Computed values

compound	case	method	calculated E$_g$ (direct) [eV]
ZnSe	(110) film, about 10 Å thick, with O for the outermost Se	revPBE	0.463